When Bi substituting for Se in AgInSe2 (R-3m) (12.5% Bi) is calculated with WC, the DOS near E$_F$ (about ±0.4 eV) is 0.337 states/eV per atom.
We ran HSE06 hybrid DFT on the C$_\text{N}$ defect (site 2 of 2) in TaWN (P31m, trigonal) (1-in-9 replacement) and found that its DOS near E$_F$ (about ±0.4 eV) is 0.348 states/eV per atom.
We ran HSE06 hybrid DFT on As substituting for Sn in Zr3Sn (Pm-3m) (1 in 8) and found that its DOS near E$_F$ (about ±0.4 eV) is 0.845 states/eV per atom.
We ran DFT-LDA on the V$_\text{Rh}^{0}$ defect in Ca$_2$RhPt$_3$ (R-3m, rhombohedral) (supercell size: 24 atoms) and found that its DOS near E$_F$ (about ±0.4 eV) is 0.555 states/eV per atom.
We ran AM05 on the V$_\text{Pd}^{0}$ defect (12-fold site) in La$_2$Pd$_5$Ge$_2$ (P4/mmm, tetragonal) (supercell size: 36 atoms) and found that its DOS near E$_F$ (about ±0.4 eV) is 0.471 states/eV per atom.
We ran BEEF-vdW on Ti$_2$Pd$_9$Al (P4/mmm, tetragonal) and found that its DOS near E$_F$ (about ±0.4 eV) is 0.477 states/eV per atom.
When ordered SnCd3Te0.5S0.5Se3 (Amm2, orthorhombic) is calculated with HSE06 hybrid DFT, the DOS near E$_F$ (about ±0.4 eV) is 0.110 states/eV per atom.
When Ni$_6$Au$_2$SnPb$_{11}$ (Pm, monoclinic) is calculated with r2SCAN meta-GGA, the DOS near E$_F$ (about ±0.4 eV) is 0.469 states/eV per atom and the ΔE$_{mix}$ vs. R-3m Ni$_3$AuSn$_6$ and R-3m Ni$_3$AuPb$_6$ is 1.563 meV per atom.